formula; system; method; remark; result
amorphous InGaZnO4; "In atom (bonded to 6 O; 3.98 Å from the defect) at an O vacancy holding two H (charge 0; as two H on metals; the missing O was bonded to 3 In and 1 Zn; nearest metals In at 2.1 Å, In at 2.3 Å, Zn at 2.3 Å, In at 2.4 Å and Zn at 2.9 Å)"; r2SCAN meta-GGA; "such values missed their lab check, which had only other elements; a learned potential made the glass; includes a lasting rearrangement of the glass"; "quadrupole coupling C_Q of ¹¹⁵In -118 MHz; field-gradient asymmetry η 0.86"
amorphous SiO2; reaction Si-O + H2 → Si-H + H-O of one molecule with one Si-O bond, at one 1.65 Å bond picked for a low transition state, with the attacked Si bonded to 4 O, and the leaving O to 2 Si at an angle of 157° to the bond; r2SCAN+rVV10; "not checked against measurements; a learned potential made the glass"; energy of the molecule beside the bond before it reacts (relative to the free gas and the empty glass) 0.08 eV